DFT (r2SCAN) run on Sc₂Sn₅ (Pmmn, no. 59) (remark: metallic, and in good metals electrons carry most of the heat) finished: K/μ = 1.71, longitudinal speed of sound = 4.23 km s⁻¹, transverse elastic wave velocity vt = 2.43 km s⁻¹, average acoustic velocity = 2.70 km s⁻¹, TD = 277 K, glass limit of κ_lat = 0.60 W m⁻¹ K⁻¹
r²SCAN+rVV10 run on RbAgOsBr₆ (C2, no. 5) finished: effective mass of holes in the a direction = 1.4 m0
DFT (r2SCAN) run on Ce2VZnAs2O2 (P-4m2) finished: Zn NQCC (absolute value) = 7.48 MHz, Zn NQR frequency ν_NQR (highest line) = 2.24 MHz, principal component of the electric field gradient at the arsenic site = -8.16 ×10²¹ V/m², asymmetry parameter of the electric field gradient at As = 0.94, As NQCC (absolute value) = 61.4 MHz, As NQR frequency ν_NQR (highest line) = 34.9 MHz
r²SCAN+rVV10 run on Bi4V2O11 (P1) finished: C24 = -2.7 GPa, C25 = -9.4 GPa, C26 = -1.6 GPa, C34 = 6.8 GPa, C35 = 0.5 GPa, C36 = -6.8 GPa
DFT (r2SCAN) run on CeRhSb (Pnma, no. 62) finished: mean imaginary dielectric constant ε₂ due to interband transitions at wavelengths of 800 to 2500 nm = 20
DFT (r2SCAN) run on Ti2CoIr2AuAl2 (P-4m2) finished: ρλ along the worst axis = 16.2 ×10⁻¹⁶ Ω m², current spin polarization = 8 %
DFT (r2SCAN) run on SrPd₆Al₁₂ (R3̄m, no. 166) finished: mean Sr Bader volume = 20.1 Å3, mean Pd Bader volume = 29.6 Å3, mean Al Bader volume = 10.7 Å3
DFT (r2SCAN) run on Ba₂LaAu₆ (P6/mmm, no. 191) finished: avg. Bader charge (Ba) = 1.35 e, avg. Bader charge (La) = 1.72 e, avg. Bader charge (Au) = -0.74 e